4H-SiC (P63mc), Fe on C's site, 4H polytype, quasi-cubic (k) C site, charge +2, 2 unpaired electrons, Fe relaxed off the site, no free-carrier scattering, averaged over directions
functional: HSE06 (partly with r2SCAN force constants) + T-matrix and Boltzmann transport
remark: the same calculation in r2SCAN missed its lab check on dopants that give free carriers; the defect's scattering is probably a little low; leaves out scattering by the defect's spin or reorientation; may not be converged in the phonon mesh; rough, as it's largely extrapolated to long waves; from a small supercell, whose images affect the defect strongly
κ_L at room temperature with 1 × 10²¹ defects/cm³: 67.0 W/m-K